Computed values

monoclinic ZrO2, substitutional As impurity at the Zr site (As_Zr), charge +1, atom: Zr with 7 O at 2.04 to 2.32 Å, 3.9 Å from the defect
functional: DFT-r2SCAN
Bader charge of Zr (ground state): 2.67 e
change in the Bader charge of Zr (from the perfect crystal): 0.01 e

ordered Hf0.5Zr0.5O2 (Pc), substitutional F impurity at the O site (F_O), polar orthorhombic phase, Hf and Zr in alternate (001) planes, charge +1, on the O site with 2 Hf at 2.04 to 2.13 Å and 1 Zr at 2.17 Å, atom: Zr with 6 O at 2.03 to 2.25 Å and 1 F at 2.32 Å, 2.3 Å from the defect
functional: DFT-r2SCAN
Bader charge of Zr (ground state): 2.67 e
change in the Bader charge of Zr (from the perfect crystal): 0.00 e